Calculated properties

Q: What does LAK on r2SCAN+rVV10 geometries give for I-substituted 2H-MoS2 (P63/mmc, 6.25% of the S sublattice, 2.3×10²¹ dopants/cm³) (bulk layered crystal, periodic array of neutral dopants, at the undoped r2SCAN+rVV10 lattice, no spin-orbit coupling) (remark: the same calculation in HSE06 missed its lab check)?
A: The calculated change in the band gap on doping (between the host-like band edges) is -0.205 eV.

Task: estimate the LAK on r2SCAN geometries result for the F-43m InSb host with zinc incorporated at 3.12% of the indium lattice positions (4.5×10²⁰ cm⁻³) (periodic array of neutral dopants, at the undoped r2SCAN+rVV10 lattice, no spin-orbit coupling) (remark: the same calculation in HSE06 missed its lab check).
Answer: calculated change in the band gap on doping (between the host-like band edges) -0.007 eV

Q: What does LAK on r2SCAN geometries give for Sn-doped AlP (F-43m, 6.25% of Al sites substituted, 1.5×10²¹ cm⁻³) (periodic array of neutral dopants, at the undoped r2SCAN lattice, no spin-orbit coupling) (remark: the same calculation in HSE06 missed its lab check)?
A: The calculated change in the band gap on doping (between the host-like band edges) is -0.027 eV.

Q: What does TASK on r2SCAN geometries give for Zn2SnO4 (P4122):Sb_Sn 25%, 3.1×10²¹ cm⁻³ (periodic array of neutral dopants, at the undoped r2SCAN lattice, no spin-orbit coupling) (remark: the same calculation in HSE06 missed its lab check)?
A: The calculated change in the band gap on doping (between the host-like band edges) is -0.349 eV.

Q: What does LAK on r2SCAN geometries give for Ge (Fd-3m) with O on 1.56% of the Ge sites (6.8×10²⁰ cm⁻³) (periodic array of neutral dopants, at the undoped r2SCAN lattice, site symmetry mm2, no spin-orbit coupling, conduction band edge taken at L) (remark: not checked against measurements; another form is close in energy, and other methods may prefer it; other states lie between the host-like edges)?
A: The calculated change in the band gap on doping (between the host-like band edges) is 0.012 eV.

Task: estimate the LAK on r2SCAN geometries result for Sn-doped BP (F-43m, 6.25% of B sites substituted, 2.7×10²¹ cm⁻³) (periodic array of neutral dopants, at the undoped r2SCAN lattice, no spin-orbit coupling) (remark: the same calculation in HSE06 missed its lab check).
Answer: calculated change in the band gap on doping (between the host-like band edges) -0.334 eV

Q: What does TASK on r2SCAN geometries give for InSb (F-43m) with S on 1.56% of the Sb sites (2.3×10²⁰ cm⁻³) (periodic array of neutral dopants, at the undoped r2SCAN+rVV10 lattice, no spin-orbit coupling) (remark: the same calculation in HSE06 missed its lab check)?
A: The calculated change in the band gap on doping (between the host-like band edges) is -0.095 eV.

Q: What does HSE06 on r2SCAN geometries give for Si-substituted InN (P63mc, In-site dopant fraction 6.25%, dopant concentration 2.0×10²¹ cm⁻³) (periodic array of neutral dopants, at the undoped r2SCAN lattice, no spin-orbit coupling) (remark: this method missed its lab check)?
A: The calculated change in the band gap on doping (between the host-like band edges) is -0.228 eV.

Q: What does TASK on r2SCAN geometries give for Si3Ge (P-4m2) with Be on 6.25% of the Ge sites (7.5×10²⁰ cm⁻³) (ordered alloy, periodic array of neutral dopants, at the undoped r2SCAN lattice, no spin-orbit coupling) (remark: the same calculation in HSE06 missed its lab check)?
A: The calculated change in the band gap on doping (between the host-like band edges) is -0.080 eV.

Q: What does HSE06 on r2SCAN geometries give for α-Ga2O3 (R-3c) doped with Cl on 2.08% of the O sites (1.3×10²¹ cm⁻³) (periodic array of neutral dopants, at the undoped r2SCAN lattice, no spin-orbit coupling) (remark: this method missed its lab check)?
A: The calculated change in the band gap on doping (between the host-like band edges) is -0.093 eV.

Task: estimate the r²SCAN result for 3C-SiC (F-43m) with Be on 1.56% of the Si sites (7.6×10²⁰ cm⁻³) (periodic array of neutral dopants, at the undoped r2SCAN lattice, site symmetry 3m, no spin-orbit coupling) (remark: the same calculation in HSE06 missed its lab check; another form is close in energy, and other methods may prefer it).
Answer: calculated change in the band gap on doping (between the host-like band edges) -0.011 eV

Task: estimate the r²SCAN result for diamond (Fd-3m structure) in which antimony substitutes for 3.12% of the carbon atoms (5.5×10²¹ impurities per cubic centimeter) (periodic array of neutral dopants, at the undoped r2SCAN lattice, no spin-orbit coupling) (remark: the same calculation in HSE06 missed its lab check).
Answer: calculated change in the band gap on doping (between the host-like band edges) -0.543 eV